Computed values

1. amorphous Ta2O5 with 4.7 OH per nm², reaction MoCp2H2 → MoH(C5H5)2* + H* (MoCp2H2 = bis(cyclopentadienyl)dihydridomolybdenum), 1.27 nm² cell, gas at 10 Pa: transition-state theory on rev-vdW-DF2//r2SCAN+rVV10 (remark: this method missed its lab check on sticking probabilities; one patch of a glass that a learned potential made; the slab has a lower form; with estimated vibrations) common logarithm of the forward reaction rate coefficient (per second, from the adsorbed state) at 250 °C -2.8
2. clean Cu(111), reaction [C4H11O3Si]H* + Hf(NMe2)4 → [C4H11O3Si]Hf(NMe2)3* + HNMe2 (Hf(NMe2)4 = tetrakis(dimethylamido)hafnium) at a full inhibitor layer of butyltrihydroxysilane (bound by Si(nBu)(OH)3 → SiC4H11O3* + ½ H2; 5.4 per nm²), 1.48 nm² supercell, gas pressure 10 Pa: transition-state theory on rev-vdW-DF2//r2SCAN+rVV10 (remark: not checked against measurements; from a constrained structure, not a true saddle; the reference layer relaxed to a lower form; with estimated vibrations) common logarithm of the forward reaction rate coefficient (per second, from the adsorbed state) at 250 °C -37.0
3. bare W(110), reaction Ru(EtCp)2 → Ru(EtCp)* + EtCp* (Ru(EtCp)2 = bis(ethylcyclopentadienyl)ruthenium) at a full inhibitor layer of butanethiol (bound by BuSH → C4H9S* + ½ H2; 6.1 per nm²), 1.48 nm² cell, gas at 10 Pa: transition-state theory on rev-vdW-DF2//r2SCAN+rVV10 (remark: not checked against measurements; from a constrained structure, not a true saddle; the inhibitors move aside, over an unknown barrier; with estimated vibrations) common logarithm of the forward reaction rate coefficient (per second, from the adsorbed state) at 250 °C -88.5
4. amorphous SiO2 with 4.1 OH/nm², reaction O-[C3H9Si]* + Co(iPr-amd)2 → O-Co(iPr-amd)* + [C3H9Si]iPr-amd (Co(iPr-amd)2 = bis(N,N'-diisopropylacetamidinato)cobalt) at a full inhibitor layer of (dimethylamino)trimethylsilane (bound by SiMe3(NMe2) + H* → SiC3H9* + C2H7N; 2.8 per nm²), less one molecule per cell,, 1.45 nm² supercell, gas pressure 10 Pa: transition-state theory on ωB97M-V//r2SCAN+rVV10 (remark: not checked against measurements; a higher saddle may lie on the way; an unconfirmed saddle; one patch of a glass that a learned potential made; the slab has a lower form; with estimated vibrations) common logarithm of the forward reaction rate coefficient (per second, from the adsorbed state) at 250 °C -17.8
5. TiN(100) (clean surface), reaction [C6H5N]H* + Y(MeCp)3 → [C6H5N]Y(MeCp)2* + MeCpH (Y(MeCp)3 = tris(methylcyclopentadienyl)yttrium) at a full inhibitor layer of aniline (bound by aniline → C6H6N* + ½ H2; 4.5 per nm²), less one molecule per cell,, 1.78 nm² supercell, gas pressure 10 Pa: transition-state theory on rev-vdW-DF2//r2SCAN+rVV10 (remark: not checked against measurements; from a constrained structure, not a true saddle; with estimated vibrations) common logarithm of the forward reaction rate coefficient (per second, from the adsorbed state) at 250 °C -24.7
6. amorphous HfO2 with 6.7 OH per nm², reaction [CH3S]* + HfCl4 → Cl* + [CH3S]HfCl3 at a full inhibitor layer of methanethiol (bound by MeSH + OH* → CH3S* + H2O; 3.3 per nm²), less one molecule per cell,, 1.19 nm² cell, gas at 10 Pa: transition-state theory on ωB97M-V//r2SCAN+rVV10 (remark: not checked against measurements; from a constrained structure, not a true saddle; one patch of a glass that a learned potential made; the true top may be higher; with estimated vibrations) common logarithm of the forward reaction rate coefficient (per second, from the adsorbed state) at 250 °C 5.4, base-10 logarithm of the reactive sticking coefficient, 250 °C 0.0
7. clean Pt(111), reaction MoCl5 → MoCl4* + Cl* at a full inhibitor layer of butanethiol (bound by BuSH → C4H9S* + ½ H2; 5.4 per nm²), 1.67 nm² supercell, gas pressure 10 Pa: transition-state theory on optB88-vdW//r2SCAN+rVV10 (remark: not checked against measurements; an unconfirmed saddle; each molecule is taken to wait as the bound ion; includes a rearrangement of the surface; the adsorbed precursor is ionized, so this holds only at about one per cell; the inhibitors move aside, over an unknown barrier; with estimated vibrations) common logarithm of the forward reaction rate coefficient (per second, from the adsorbed state) at 400 °C -8.6
8. clean Ru(0001), reaction [C7H7N]H* + Ru(EtCp)2 → [C7H7N]Ru(EtCp)* + EtCpH (Ru(EtCp)2 = bis(ethylcyclopentadienyl)ruthenium) at a full inhibitor layer of p-toluidine (bound by toluidine → C7H8N* + ½ H2; 1.9 per nm²), 1.57 nm² supercell, gas pressure 10 Pa: transition-state theory on optB88-vdW//r2SCAN+rVV10 (remark: not checked against measurements; with estimated vibrations) common logarithm of the forward reaction rate coefficient (per second, from the adsorbed state) at 250 °C -11.0
9. hydroxylated monoclinic ZrO2(-111), with 4.5 bridging OH per nm², carrying the product of Ru(chd)(CO)3 → Ru(chd)(CO)2* + CO, reaction Ru(chd)(CO)2* + H2 → Ru(chd)(CO)(H2)* + CO, 1.33 nm² supercell, gas pressure 10 Pa: transition-state theory on HSE06-D3(BJ)//r2SCAN+rVV10 (remark: not checked against measurements) common logarithm of the forward reaction rate coefficient (per second, from the adsorbed state) at 250 °C -0.8
10. hydroxylated hexagonal La2O3(0001), with 10.0 OH per nm², reaction O-H* + Ru(tmm)(CO)3 → O-Ru(CO)3(tmm·H)* (Ru(tmm)(CO)3 = tricarbonyl(trimethylenemethane)ruthenium), 1.20 nm² cell, gas at 10 Pa: transition-state theory on optB88-vdW//r2SCAN+rVV10 (remark: r2SCAN+rVV10 missed its lab check on sticking probabilities; includes a rearrangement of the surface; the saddle may be that of another motion; the slab has a lower form; the surface has many forms, and lower ones may exist; with estimated vibrations) common logarithm of the forward reaction rate coefficient (per second, from the adsorbed state) at 250 °C 3.5
11. bare Mo(110), reaction Ta(NtBu)(NMe2)3 → Ta(NtBu)(NMe2)2* + NMe2* (Ta(NtBu)(NMe2)3 = (tert-butylimido)tris(dimethylamido)tantalum) at a full inhibitor layer of butanethiol (bound by BuSH → C4H9S* + ½ H2; 5.9 per nm²), less one molecule per cell,, 1.54 nm² cell, gas at 10 Pa: transition-state theory on optB88-vdW//r2SCAN+rVV10 (remark: not checked against measurements; from a constrained structure, not a true saddle; its electronic state is in doubt; the inhibitors move aside, over an unknown barrier; with estimated vibrations) common logarithm of the forward reaction rate coefficient (per second, from the adsorbed state) at 250 °C -48.1
12. amorphous WO3 with 4.1 OH per nm² (a model of tungsten's native oxide), carrying the product of O-H* + RuCpEt(CO)2 → O-Ru(C5H5)(CO)2* + C2H6, reaction Ru(C5H5)(CO)2* + H2 → RuH(CO)2* + CpH, 1.46 nm² supercell, gas pressure 10 Pa: transition-state theory on ωB97M-V//r2SCAN+rVV10 (remark: not checked against measurements; a lower path may exist; one patch of a glass that a learned potential made; the precursor's own reaction is doubtful) common logarithm of the forward reaction rate coefficient (per second, from the adsorbed state) at 250 °C -2.9